DFT results

Crystal  Theory  Shortest distance across the interface [Å]  Potential step due to the interface dipole [eV]
C15 YRh2 (110) on an orthorhombic Na2PtO2 (011) substrate  r²SCAN+rVV10  2.16  2.77